{"compound": "Ru(tmm)(CO)3 adsorbed on Ru(10-11)", "system": "tmm: trimethylenemethane", "method": "rev-vdW-DF2", "remark": "this method missed its lab check", "E_ads (negative if bound) [eV]": -4.30, "E_f (vs. Ru(s), CH4(g), H2O(g), H2(g)) [eV]": 5.97}